DFT results

r²SCAN+rVV10 run on CsLiPbBr4 (P21/m) finished: modulus of the lithium nuclear quadrupole coupling e²Qq/h = 0.026 MHz, highest ν_NQR(Li) = 0.013 MHz, zz component of the Pb electric-field-gradient tensor in its principal axis system = -14.3 ×10²¹ V/m², η_Q(Pb) = 0.99